Simulation summary

* trigonal La$_2$O$_3$(01$\bar{1}$1)/Ba$_4$As$_2$O(001) heterostructure: r2SCAN+rVV10 with HSE06 band edges VBO (film − the substrate) -2.86 eV, CBO (film − the substrate) 1.28 eV
* junction between GaAs$_{0.5625}$Sb$_{0.4375}$ and In$_{0.125}$Al$_{0.125}$Ga$_{0.75}$As, (001) orientation, at the in-plane lattice constant of GaAs: HSE06+SOC CBO (second layer − the first layer) -0.181 eV, VBO (first layer − the second layer) 0.595 eV, computed band gap of the first layer 0.866 eV, computed band gap of the second layer 1.28 eV
* Ti$_3$VC$_4$ in R$\bar{3}$m, rhombohedral, partner: Cu(001): DFT-r2SCAN r2SCAN work of adhesion to Cu(001) 1.86 J m-2, ratio of work of adhesion to work of cohesion for the interface with Cu(001) (DFT-r2SCAN) 0.532, r2SCAN interface energy with Cu(001) 1.47 J m-2
* film of TaAs$_2$(10$\bar{1}$) on Ta$_2$Ni(110), lattice match 3: r2SCAN+rVV10 work of separation 3.39 J m-2, shortest interatomic distance across the interface 2.43 Å, interfacial contact potential 0.995 eV